When the reaction La-O + H2O → La-OH + H-O of one molecule with one La-O bond in LaAlO3 glass (at one 2.67 Å bond picked as typical, with the attacked La bonded to 7 O, and the leaving O to 1 Al and 3 La at angles of 100°, 102° and 103° to the bond, in the product) is calculated with r2SCAN+rVV10 (remark: a learned potential made the glass; other bonds change too; the molecule falls apart with no barrier), the Bader effective charge of the La being attacked is 2.11 e, the leaving O Bader charge is -1.46 e, the Bader charge on the O atom of the molecule is -1.47 e and the Bader effective charge of the H atom that undergoes transfer is 0.62 e.

When the reaction La-O + H2O → La-OH + H-O of one molecule with one La-O bond in amorphous La2Si2O7 (at one 2.43 Å bond picked as typical, with the attacked La bonded to 8 O, and the leaving O to 1 Si and 2 La at angles of 108° and 157° to the bond, at the transition state) is calculated with r2SCAN+rVV10 (remark: a learned potential made the glass; other bonds change too), the Bader effective charge of the La being attacked is 2.22 e, the leaving O Bader charge is -1.52 e, the Bader charge on the O atom of the molecule is -1.31 e and the Bader effective charge of the H atom that undergoes transfer is 0.64 e.